{"compound": "a-InGaZnO4 at a low density of 5.24 g/cm³", "system": "In atom (bonded to 6 O; 2.86 Å from the defect) at interstitial H (charge +1; as a hydroxyl; nearest metals Zn at 2.4 Å, In at 2.6 Å, In at 2.9 Å, In at 3.1 Å and Ga at 3.2 Å)", "method": "r²SCAN", "remark": "not checked against measurements; a learned potential made the glass; without the cell's charged background, about 0.2 eV higher per unit of positive charge; with the core hole its sign may differ", "initial-state ΔBE(In 1s) vs. the In mean in the defect-free film [eV]": 0.40, "ΔE_B(In 1s, initial state) with respect to the same site in the defect-free cell [eV]": 0.45}